- a-WO<sub>3</sub> surface (4.1 OH nm⁻²) representing the native oxide of tungsten, reaction C4H10O3P* + H* → C4H10 + HO3P* at a full inhibitor layer of butylphosphonic acid (bound by BuPO3H2 + OH* → PC4H10O3* + H2O; 1.4 per nm²), simulation cell cross-section 1.46 nm²: r2SCAN+rVV10 (remark: this method missed its lab check on layers' densities and losses; a lower path may exist; one patch of a glass that a learned potential made) activation barrier 2.71 eV
- amorphous MoO3 with 4.1 OH per nm² (a model of molybdenum's native oxide), carrying the product of O-H* + Ru(tmm)(CO)3 → O-Ru(CO)3(tmm·H)*, reaction Ru(CO)3(tmm·H)* + H2 → Ru(CO)2(tmm·H)(H2)* + CO, simulation cell cross-section 1.46 nm²: HSE06-D3(BJ)//r2SCAN+rVV10 (remark: not checked against measurements; one patch of a glass that a learned potential made; the ligand could probably leave far faster unaided) activation barrier (from the adsorbed state) 1.50 eV, transition-state energy (relative to the separated reactants) 1.28 eV
- amorphous Si<sub>3</sub>N<sub>4</sub> with surface densities of 4.3 NH<sub>2</sub> and 4.3 NH per nm², reaction N-H* + Co(iPr-amd)2 → N-Co(iPr-amd)* + HiPr-amd (Co(iPr-amd)2 = bis(N,N'-diisopropylacetamidinato)cobalt), simulation cell cross-section 2.33 nm²: HSE06-D3(BJ)//r2SCAN+rVV10 (remark: not checked against measurements; its edge-sharing tetrahedra may be unusually reactive; one patch of a glass that a learned potential made; the slab has a lower form) reaction energy (from the separated reactants to the adsorbed products) -1.29 eV, reaction energy (from the separated reactants to the separated products) -0.29 eV, reaction energy (from the separated reactants to the separated products, with the surface annealed) -0.43 eV, desorption energy of the gaseous product 0.99 eV
- amorphous HfO2 with 6.7 OH per nm², reaction Hf(NO3)4 → Hf(NO3)3* + NO3* at a full inhibitor layer of acetic acid (bound by AcOH + OH* → C2H3O2* + H2O; 6.7 per nm²), 1.19 nm² cell: rev-vdW-DF2//r2SCAN+rVV10 (remark: not checked against measurements; a surface atom is drawn up, over an unknown barrier; one patch of a glass that a learned potential made) reaction energy (from the separated reactants to the adsorbed products) 0.71 eV